Computed values

| Crystal | Symmetry | System | Functional | Magnetic moment per atom [μ_B/atom] | lab value |
|---|---|---|---|---|---|
| tetragonal Sr₃Ru₂O₇ | - | under uniaxial strain of -2.25% in the [110] direction, other dimensions fixed | PBE | 0.31 | - |
| La₂TiMnO₆ | Fm-3m | - | AM05 | 0.10 | - |
| K3NaCrCl6 | R-3m | at 2 GPa | LAK | 0.36 | - |
| Co5Ag6Au | P3m1 | - | BLYP | 0.73 | - |
| RbKCrO₃ | Cmce | - | r²SCAN | 0.00 | - |
| Pb2CdFeO4 | Pmmm | - | PBE | 0.39 | - |
| Rb₂KMn₂O₄ | Cmcm | - | r²SCAN | 0.78 | - |
| SrMn2As2 | P-3m1 | - | HSE06 | 0.00 | - |
| Nb₂TiO₆ | P-3m1 | - | LDA | 0.21 | - |
| Rb₄SrNi₃F₁₂ | R-3m | - | PBE+U | 0.30 | - |
| Gd₂O₃ | P-3m1 | fixed La₂O₃ cell | LDA+U | 2.80 | - |
| face-centered cubic Co | - | - | PBE | 1.63 | saturation moment per atom = 1.7 μB (fcc, approximate value) |